DFT results

formula & symmetry & method & remark & energy relative to the composition-weighted average of In$_3$Al$_2$N$_4$As and In$_3$Al$_2$P$_4$As in their R3m forms [meV/atom] \\
\hline
In$_6$Al$_4$P$_7$NAs$_2$ & #6 & r²SCAN & doubtful: the cell and its end members may not have kept one structure & 70.95 \\
In$_3$Al$_2$P$_2$N$_2$As & #6 & r²SCAN & - & 103.5 \\